Computed values

- amorphous HfO$_{2}$ loaded with 15.1 nm⁻² HF, starting from the bare surface, recoil ejection of HfF3 from the surface, 1.19 nm² cell, 0 K, initial velocity along the outward normal given to the whole HfF$_{3}$ unit, which is anchored by 3 Hf-F bonds and whose Hf sits 1.54 Å below the top atom: r2SCAN molecular dynamics (remark: not checked against measurements; a learned potential made the glass) estimated residual outward kinetic energy of HfF$_{5}$ after escape, for a recoil energy of 15.7 eV 1.25 eV